Computed values

crystal & case & theory & remark & shortest distance from the molecule's H to the surface's O [Å] & height of the precursor's Mo above the undisturbed layer's top heavy atom [Å] & net Bader charge of the adsorbed molecule [e] \\
\hline
amorphous SiO2 with 4.1 OH per nm² & Mo(C6H6)2 adsorbed on a full inhibitor layer of (dimethylamino)trimethylsilane (bound by SiMe3(NMe2) + H* → SiC3H9* + C2H7N; 2.8 per nm²), 1.45 nm² cell & r2SCAN+rVV10 & one patch of a glass that a learned potential made; the slab has a lower form & 2.49 & 1.8 & 0.01 \\